Computed values

PBEsol predicts that BiCdAl3 (space group P21/m, No. 11) (remark: without LO-TO splitting) has a top zone-centre optical mode of 255 cm-1.
SevenNet-l3i5 (machine-learned potential) predicts that Pb4Ni2Pt (space group R-3m, No. 166) (remark: without LO-TO splitting) has a top zone-centre optical mode of 163 cm-1.
EAM (force field) gives CuCo2Zr3 (space group Cmmm, No. 65) (remark: without LO-TO splitting) a top zone-centre optical mode of 249 cm-1.
PET-OMAD-S (machine-learned potential) gives ZnHg2S3 (space group P-3m1, No. 164) (remark: without LO-TO splitting) a top zone-centre optical mode of 253 cm-1.
r2SCAN+D3(BJ) predicts that C7H5F2NO (space group P21, No. 4) (P = 4 GPa) (remark: without LO-TO splitting) has a top zone-centre optical mode of 3307 cm-1.
EAM (force field) gives Pd2CoFe (space group Pmmm, No. 47) (remark: without LO-TO splitting) a top zone-centre optical mode of 252 cm-1.
MACE-MPA-0 (machine-learned potential) gives Hg3S2Se (space group R3m, No. 160) (remark: without LO-TO splitting) a top zone-centre optical mode of 251 cm-1.
PBEsol gives Zn4MgSSe4 (space group I-4m2, No. 119) (remark: without LO-TO splitting) a top zone-centre optical mode of 342 cm-1.